gamma-InSe, point defect Si_Se (site 2 of 2), 1 in 14 | r2SCAN+rVV10 | a: 4.064 angstrom | c lattice constant: 24.73 angstrom | average of the 3 shortest interatomic distances from the doping site: 2.545 angstrom | relative change in volume per atom: -0.056 %